Calculated properties

The vacancy-H pair (V_Ga–H_i) in alpha-gallium mononitride (charge -2, Cs symmetry, atom: the defect's H, with 1 N as neighbours) was studied in DFT-r2SCAN, where its d(H···N) to the closest acceptor that N–H points towards equals 2.54 angstrom, its N···N separation in the N–H···N contact with the nearest acceptor that the bond faces equals 3.3 angstrom and its θ(N-H...N) to the closest acceptor in front of the N-H bond equals 130 °.